First-principles data

With GGA-PBE, we obtain for O_i⁰ in Fe3Ni2 (C2/m) (30-atom supercell) a maximum atomic displacement in the host lattice of 0.159 Å.
Calculations on ordered Hf0.5Ti0.5Si (P2_1/m) with GGA-PBE yield a D(E) averaged from about 0.4 eV below to about 0.4 eV above E_F of 0.369 states/eV per atom.
With PET-MAD-S 1.6 (machine-learned potential), we obtain for In2Ga2Sb3P (Fmm2) a bulk modulus B_0 of 50 GPa.
Calculations on Al6As5P(10-10) surface (P31m) (12.0 Å thick film) with HSE06 yield a CBM depth below vacuum of 3.66 eV.
With revPBE, we obtain for ScGaTa2O8 (Cm) a volume of 13.4 A^3/atom.
Calculations on Rb2Sn2Cl5Br (Cmmm) with PET-OMat-S (machine-learned potential) yield an E_form of -1.53 eV per atom.
With mBJ, we obtain for MgCdZn2Sn2O8 (Pm) an electron effective mass m* of 0.34 m0.
Calculations on ordered Hf0.5Zr0.5N (P-6m2) with GGA-PBEsol yield an E_form of -1.94 eV per atom.
Calculations on TiGaSb(1 0 0) surface (Fdd2) (3.9 Å thick film) with GGA-PBEsol yield a D(E) averaged from about 0.2 eV below to about 0.2 eV above E_F of 0.661 states/eV per atom.
With HSE06+D3(BJ), we obtain for ordered Sc0.75In0.25N (I4/mmm) a computed widest band gap in the vicinity of the Fermi level of 1.594 eV and a computed E_gap (HOMO-LUMO) of 1.594 eV.
With PBE+D3(BJ), we obtain for a 2D sheet of PtNiSe2 (R3m) (N = 4 layers) an energy of cleavage of 0.88 J/m².
Calculations on In3P2As(11-20) surface (P3m1) (8.3 Å thick film) with r²SCAN yield a computed minimum vertical band gap of 1.558 eV.
With r²SCAN, we obtain for V_Ru⁰ in RuNiAl3 (I4mm) (25-atom simulation cell, with respect to the elemental phases) an E_f of 2.35 eV.
Calculations on Y substituting for Hf in HfSiO4 (Cmmm) (1 in 4) with r²SCAN yield a unit-cell edge length a of 6.363 Å, a lattice constant b of 6.596 Å, a c-axis lattice parameter of 2.970 Å, a mean dopant-site bond length (CN = 6) of 2.185 Å and an atomic volume change ΔΩ/Ω_0 of 3.071 %.
With GGA-PBE, we obtain for Al_Ga⁰ in AlIn2GaO6 (P-6m2) (40-atom supercell) an average nearest-neighbor outward relaxation at the defect site of -0.056 Å and a maximum atomic displacement in the host lattice of 0.059 Å.
With PET-MAD-S 1.6+D3(BJ) (machine-learned potential), we obtain for the (11-20) surface of Al2AsSb (R3m) (18.7 Å film) a surface energy γ of 0.79 J/m².
Calculations on Cd substituting for In (next to 1 As and 3 P) in In2AsP (P3m1) (1 in 18) with PBEsol+D3(BJ) yield a computed E_gap (HOMO-LUMO) of 0.000 eV.
With r²SCAN, we obtain for a (110) slab of FeCo (t ≈ 10 Å, outermost Co atoms replaced with Ru) a D(E) averaged from about 0.2 eV below to about 0.2 eV above E_F of 0.605 states/eV per atom, a near-E_F spin polarization of -0.88 % and a largest single-site spin moment (m_max) of 3.061 Bohr magnetons.
Calculations on caesium lead chloride (CsPbCl3) (Amm2) with GGA-PBE yield an E_form of -1.57 eV per atom.
Calculations on Cd3F2Br4 (I4/mmm) with SevenNet-l3i5+D3(BJ) (machine-learned potential) yield a polycrystalline shear modulus in the Voigt-Reuss-Hill approximation of 9.66 GPa, a VRH Young's modulus of 26.10 GPa, a C11 of 43.10 GPa, a C12 of 22.75 GPa, a C13 of 11.56 GPa and a C33 of 89.98 GPa.
With PET-OMat-S+D3(BJ) (machine-learned potential), we obtain for V_As⁰ in boron subarsenide (B6As) (As-rich case, periodic cell with 28 atoms) an E_f of 5.57 eV.
With GGA-PBE, we obtain for the (11-20) surface of La2SSe2 (P-6m2) (9.3 Å film) a valence band maximum below the vacuum level of 3.93 eV.
With HSE06@PBE, we obtain for ordered CsBr0.5Cl0.5 (P4/mmm) a computed energy band gap of 6.00 eV.
Calculations on Ni2AgSn(1 1 0) surface (Fm-3m) (6.5 Å thick film) with GGA-PBEsol yield a surface energy γ of 1.35 J/m².
Calculations on a sheet of rhombohedral Bi2Se3 (R-3m) (2 layers) with r2SCAN+rVV10 yield a valence band maximum below the vacuum level of 5.78 eV.
Calculations on MgSn3O4 (Cm) with HSE06@PBE yield a computed energy band gap of 1.87 eV.
Calculations on Bi_Ge in rhombohedral cesium tribromogermanate (R3m) (1 of 7 replaced) with BLYP (remark: doubtful: it includes the strain energy of another functional's geometry) yield a substitution energy of 1.08 eV.
Calculations on Y2ScGaAlN5 (Cm) with GGA-PBEsol yield an electron effective mass m* of 0.36 m0.
With GGA-PBE, we obtain for fcc palladium(1 1 1) surface (6.8 Å thick film) a surface energy γ of 1.34 J/m². As measured, Pd (fcc, Fm-3m) has a mean surface energy of 2.1 J/m².
With GGA-PBE, we obtain for BaFeF4 (Cmc2_1) a computed E_gap (HOMO-LUMO) of 0.165 eV.
With GGA-PBEsol, we obtain for Ga_Al (11-fold site) in Pt2Al3 (P-3m1) (1 of 18 replaced) a substitution energy of 0.61 eV.
With HSE06@PBE, we obtain for V_Si⁰ (site 1 of 3) in Lu2Si4TaNbO16 (P-4m2) (24-atom supercell) a computed widest band gap in the vicinity of the Fermi level of 2.631 eV, a computed E_gap (HOMO-LUMO) of 2.561 eV, a total magnetic moment per cell of 2 Bohr magnetons and a largest single-site spin moment (m_max) of 0.632 Bohr magnetons.